PtBeBr6 in Ibam by r2SCAN => D_calc 4.28 g cm⁻³, energy relative to competing phases 38 meV per atom, atomisation energy per atom 2.79 eV atom⁻¹
ordered Mg1.25Cd0.75HfO4 in Pm by r2SCAN+rVV10 => D_calc 7.57 g cm⁻³, energy relative to competing phases 125 meV per atom, atomisation energy per atom 5.94 eV atom⁻¹
Ir3Sr2O8 in P4132 by r2SCAN+rVV10 (remark: the magnetic order is undecided) => highest magnetic moment on any atom 0.15 μB, saturation magnetic polarisation Js 0.06 T, modulus of the electron spin polarization P(EF) 61 %, min(E_non-FM) − EFM 1 meV per magnetic atom
VO[BO2F(OH)] in P212121, (010) surface by r2SCAN+U+rVV10 => surface formation energy 0.49 J/m²
Ti2Ge in P63/mmc by r2SCAN => shear modulus 83 GPa, modulus of elasticity 208 GPa
Ru4Si3 in Pnma by r2SCAN, from the Fermi surface => average plasma frequency 2.70 eV
YAgThTe4 in P2/m by r2SCAN+D4 => total magnetic moment per atom 0.00 μB/atom
Mn2Pd in Immm by r2SCAN => average vacancy-set energy 1.60 eV
BiVO4 in P3221 by PBEsol => total magnetic moment per atom 0.00 μB/atom
ordered WTe0.5Se1.5 in Pm by r2SCAN+rVV10 => atomic volume 22.4 A^3/atom
GaCuLa4As2F2 in P63/mmc by PBEsol => ΔEf -1.84 eV atom⁻¹
AlLaB4 in Pbam by r2SCAN => atomic volume 11.3 A^3/atom
Pd21IrGe8Te6 in Cm by r2SCAN => D_calc 9.93 g cm⁻³, energy relative to competing phases 50 meV per atom, electronic density of states at the Fermi level N(EF) 0.33 per eV per atom
Sn4Mn6MgSi2 in P6/mmm by r2SCAN => total magnetic moment per atom 0.00 μB/atom
gamma-Ge2SiN4 by r2SCAN => ΔEf -0.32 eV atom⁻¹
Al2ZnAs2Te in Cc by HSE06 => computed smallest direct gap 2.44 eV